First-principles data

| crystal | space group | case | functional | remark | result |
|---|---|---|---|---|---|
| monoclinic ZrO2 | P21/c | technetium at the zirconium position (TcZr), charge +1, spin 1, about C1 symmetry, nucleus: O with 1 Tc at 1.92 Å and 2 Zr at 2.16 to 2.23 Å, 1.92 Å from the atom with the most spin | DD-PBE0 on HSE06 geometries | - | isotropic ¹⁷O HFCC -4.61 MHz; ¹⁷O anisotropic hfi parameter (A∥ − a)/2 -5.41 MHz; ¹⁷O NQCC -4.13 MHz; integrated spin magnetization in the atom's Voronoi volume 0.083 electrons |
| HfZrO4 | Pc | manganese at the hafnium position (MnHf), polar orthorhombic phase, Hf and Zr in alternate (001) planes, charge 0, spin 3/2, about C1 symmetry, nucleus: O with 1 Mn at 1.92 Å, 1 Hf at 2.23 Å and 1 Zr at 2.24 Å, 1.92 Å from the atom with the most spin | DD-PBE0 on HSE06 geometries | - | isotropic ¹⁷O HFCC 0.49 MHz; ¹⁷O anisotropic hfi parameter (A∥ − a)/2 4.95 MHz; ¹⁷O NQCC -5.33 MHz; integrated spin magnetization in the atom's Voronoi volume 0.009 electrons |
| B1 MgO | - | lithium-vacancy pair (LiMg–VMg), charge -1, spin 1, about C2v symmetry, nucleus: O with 5 Mg at 1.99 to 2.06 Å, 3.04 Å from the atom with the most spin, mean of 2 alike | DD-PBE0 on HSE06 geometries | - | isotropic ¹⁷O HFCC -0.97 MHz; ¹⁷O anisotropic hfi parameter (A∥ − a)/2 -1.39 MHz; ¹⁷O NQCC 1.23 MHz; integrated spin magnetization in the atom's Voronoi volume 0.013 electrons |
| cubic Y2O3 | - | aluminum-nitrogen pair (AlY–NO), charge +2, spin 1/2, on the Y site with 6 O at a mean 2.28 Å, about C1 symmetry, nucleus: O with 1 Al at 1.81 Å and 3 Y at 2.30 to 2.45 Å, 2.73 Å from the atom with the most spin | PBEsol on HSE06 geometries | - | isotropic ¹⁷O HFCC -3.87 MHz; ¹⁷O anisotropic hfi parameter (A∥ − a)/2 -2.81 MHz; ¹⁷O NQCC -1.83 MHz; integrated spin magnetization in the atom's Voronoi volume 0.017 electrons |
| corundum (Al2O3) | - | zinc-zinc pair (ZnAl–ZnAl), charge +1, spin 3/2, about C1 symmetry, nucleus: O with 2 Al at 1.87 to 1.95 Å and 2 Zn at 1.99 to 2.05 Å, with the most spin | r2SCAN on HSE06 geometries | the ground state is unsure; in a test radical the isotropic part was over 25% off the all-electron value | isotropic ¹⁷O HFCC -13.7 MHz; ¹⁷O anisotropic hfi parameter (A∥ − a)/2 -17.8 MHz |
| quartz-type GeO2 | - | yttrium-vacancy pair (YGe–VO), charge 0, spin 1/2, about C1 symmetry, nucleus: O with 2 Ge at 1.76 to 1.78 Å, 2.57 Å from the atom with the most spin | r2SCAN on HSE06 geometries | this charge is never the stable one; in a test radical the isotropic part was over 25% off the all-electron value | isotropic ¹⁷O HFCC -108 MHz; ¹⁷O anisotropic hfi parameter (A∥ − a)/2 -10.8 MHz |
| bixbyite In2O3 | Ia-3 | osmium at the indium position (OsIn), charge +3, spin 1, on the In site with 6 O at a mean 2.19 Å, about C2 symmetry, nucleus: O with 1 Os at 1.87 Å and 3 In at 2.34 to 2.43 Å, 1.87 Å from the atom with the most spin, mean of 2 alike | PBEsol on HSE06 geometries | - | isotropic ¹⁷O HFCC -4.04 MHz; ¹⁷O anisotropic hfi parameter (A∥ − a)/2 5.48 MHz; ¹⁷O NQCC 3.44 MHz; integrated spin magnetization in the atom's Voronoi volume 0.146 electrons |
| HfSiO4 | I41/amd | Si on Hf's site next to interstitial H, charge 0, spin 1/2, about C1 symmetry, nucleus: O with 1 Si at 1.61 Å and 1 Hf at 2.05 Å, 2.47 Å from the atom with the most spin | HSE06 | this charge is never the stable one | isotropic ¹⁷O HFCC -26.5 MHz; ¹⁷O anisotropic hfi parameter (A∥ − a)/2 -6.19 MHz; ¹⁷O NQCC -3.26 MHz; ηQ 0.46; integrated spin magnetization in the atom's Voronoi volume 0.042 electrons; site-projected net spin of s character (PAW sphere) 0.003 electrons |
| rutile TiO2 | P42/mnm | rhodium at the titanium position (RhTi), charge +1, spin 1, about Cs symmetry, nucleus: O with 3 Ti at 1.93 to 1.97 Å, 4.02 Å from the atom with the most spin, mean of 4 alike | r2SCAN on HSE06 geometries | in a test radical the isotropic part was over 25% off the all-electron value | isotropic ¹⁷O HFCC -0.99 MHz; ¹⁷O anisotropic hfi parameter (A∥ − a)/2 -0.93 MHz |
| monoclinic HfO2 | - | cadmium at the hafnium position (CdHf), charge -1, spin 1/2, about C1 symmetry, nucleus: O with 2 Hf at 2.08 to 2.13 Å, 1 O at 2.39 Å and 1 Cd at 2.46 Å, with the most spin | r2SCAN on HSE06 geometries | this charge is never the stable one; in a test radical the isotropic part was over 25% off the all-electron value | isotropic ¹⁷O HFCC -80.1 MHz; ¹⁷O anisotropic hfi parameter (A∥ − a)/2 -98.7 MHz |
| beta-Ga2O3 | C2/m | Be on Ga's site next to F on O's site, charge +1, spin 1/2, on the Ga site with 4 O at a mean 1.84 Å and the O site with 3 Ga at a mean 1.91 Å, about C1 symmetry, nucleus: O with 3 Ga at 1.87 to 1.99 Å, 2.43 Å from the atom with the most spin | r2SCAN on HSE06 geometries | in a test radical the isotropic part was over 25% off the all-electron value | isotropic ¹⁷O HFCC -52.9 MHz; ¹⁷O anisotropic hfi parameter (A∥ − a)/2 -39.5 MHz |
| C | Fd-3m | magnesium-oxygen pair (MgC–OC), charge -1, spin 1/2, about Cs symmetry, nucleus: O with 2 C at 1.42 Å and 1 Mg at 1.75 Å, part of the defect, 2.06 Å from the atom with the most spin | PBEsol on HSE06 geometries | - | isotropic ¹⁷O HFCC -197 MHz; ¹⁷O anisotropic hfi parameter (A∥ − a)/2 -11.5 MHz; ¹⁷O NQCC -11.9 MHz; integrated spin magnetization in the atom's Voronoi volume 0.088 electrons |
| hexagonal La2O3 | P-3m1 | strontium-hydrogen pair (Sr_La–H_i), charge -1, spin 1/2, about Cs symmetry, nucleus: O with 3 La at 2.32 to 2.41 Å, 1 Sr at 2.44 Å and 1 H at 2.47 Å, 2.47 Å from the atom with the most spin, mean of 2 alike | DD-PBE0 on HSE06 geometries | this charge is never the stable one | isotropic ¹⁷O HFCC -12.6 MHz; ¹⁷O anisotropic hfi parameter (A∥ − a)/2 -10.6 MHz; ¹⁷O NQCC 0.56 MHz; integrated spin magnetization in the atom's Voronoi volume 0.060 electrons |
| zircon-type ZrSiO4 | - | lanthanum-lanthanum pair (LaZr–LaZr), charge +2, spin 2, about C2 symmetry, nucleus: O with 1 Si at 1.65 Å and 2 Zr at 2.20 to 2.30 Å, 2.3 Å from the atom with the most spin, mean of 2 alike | DD-PBE0 on HSE06 geometries | the defect's images may have set the spin's place | isotropic ¹⁷O HFCC -11.4 MHz; ¹⁷O anisotropic hfi parameter (A∥ − a)/2 -11.8 MHz; ¹⁷O NQCC 3.50 MHz; integrated spin magnetization in the atom's Voronoi volume 0.281 electrons |
| wurtzite ZnO | P63mc | nitrogen-sodium pair (NO–NaZn), charge +2, spin 1, about C1 symmetry, nucleus: O with 1 N at 1.25 Å, 1 Zn at 2.11 Å and 1 Na at 2.21 Å, 1.25 Å from the atom with the most spin | PBEsol on HSE06 geometries | - | isotropic ¹⁷O HFCC -10.3 MHz; ¹⁷O anisotropic hfi parameter (A∥ − a)/2 26.2 MHz; ¹⁷O NQCC -6.85 MHz; integrated spin magnetization in the atom's Voronoi volume 0.587 electrons |
| rutile SnO2 | P42/mnm | Ca on Sn's site, charge -1, spin 1/2, about Cs symmetry, nucleus: O with 2 Sn at 2.12 to 2.14 Å and 1 Ca at 2.37 Å, with the most spin | r2SCAN on HSE06 geometries | in a test radical the isotropic part was over 25% off the all-electron value | isotropic ¹⁷O HFCC -85.1 MHz; ¹⁷O anisotropic hfi parameter (A∥ − a)/2 -108 MHz |
| InGaZnO4 | P2/m | nitrogen-vacancy pair (NO–VIn), Ga and Zn ordered in rows, charge +1, spin 1/2, on the In site with 6 O at a mean 2.19 Å and the O site with 1 Ga and 3 In at a mean 2.15 Å, about C1 symmetry, nucleus: O with 1 N at 1.37 Å and 2 In at 2.21 to 2.26 Å, 1.37 Å from the atom with the most spin | DD-PBE0 on HSE06 geometries | - | isotropic ¹⁷O HFCC -19.5 MHz; ¹⁷O anisotropic hfi parameter (A∥ − a)/2 -25.3 MHz; ¹⁷O NQCC -10.8 MHz; integrated spin magnetization in the atom's Voronoi volume 0.134 electrons |
| tetragonal SrTiO3 | I4/mcm | cobalt at the titanium position (CoTi), charge +1, spin 1, about C1 symmetry, nucleus: O with 1 Ti at 1.88 Å, 1 Co at 1.99 Å and 3 Sr at 2.68 to 2.77 Å, 1.99 Å from the atom with the most spin | HSE06 | a lower, rearranged state exists; some of the distortion may be the host's own | isotropic ¹⁷O HFCC -6.51 MHz; ¹⁷O anisotropic hfi parameter (A∥ − a)/2 0.53 MHz; ¹⁷O NQCC -4.82 MHz; ηQ 0.03; integrated spin magnetization in the atom's Voronoi volume -0.019 electrons; site-projected net spin of s character (PAW sphere) 0.001 electrons |